With r²SCAN, we obtain for BaLaZn2 (P4/mmm) a G-modulus of 21.2 GPa, a Young modulus of 52.7 GPa, a ν of 0.24, a volumetric mass density of 5.65 g/cm3, a bulk modulus B of 34.0 GPa and an A^U of 0.13.

Calculations on TiGeSe4 (Cmc21) with r²SCAN+rVV10 yield a G-modulus of 22.9 GPa, a Young modulus of 55.8 GPa, a ν of 0.22, a volumetric mass density of 5.27 g/cm3, a bulk modulus B of 27.7 GPa and an A^U of 1.6.

Calculations on Na5H29I2O24 (P-1) with r²SCAN+rVV10 yield a G-modulus of 8.9 GPa, a Young modulus of 23.6 GPa, a ν of 0.33, a volumetric mass density of 2.30 g/cm3, a bulk modulus B of 20.9 GPa and an A^U of 1.2.

Calculations on LaZn2Ga (Amm2) with r²SCAN yield a G-modulus of 40.9 GPa, a Young modulus of 102 GPa, a ν of 0.25, a volumetric mass density of 6.92 g/cm3, a bulk modulus B of 67.9 GPa and an A^U of 0.28.

Calculations on K2ReI6 (P21/c) with r²SCAN+rVV10 yield a G-modulus of 5.5 GPa, a Young modulus of 14.5 GPa, a ν of 0.33, a volumetric mass density of 4.94 g/cm3, a bulk modulus B of 14.2 GPa and an A^U of 1.3.

With r²SCAN, we obtain for MnCoSi2 (P4/mmm) a G-modulus of 127 GPa, a Young modulus of 327 GPa, a ν of 0.28, a volumetric mass density of 6.82 g/cm3, a bulk modulus B of 253 GPa and an A^U of 0.17.

With r²SCAN, we obtain for TaNiIrZn (I-4m2) a G-modulus of 79.8 GPa, a Young modulus of 215 GPa, a ν of 0.35, a volumetric mass density of 14.9 g/cm3, a bulk modulus B of 238 GPa and an A^U of 2.8.

Calculations on ordered ZrIn0.8Ga0.2 (P4/mmm) with r²SCAN yield a G-modulus of 55.8 GPa, a Young modulus of 142 GPa, a ν of 0.27, a volumetric mass density of 7.68 g/cm3, a bulk modulus B of 102 GPa and an A^U of 0.70.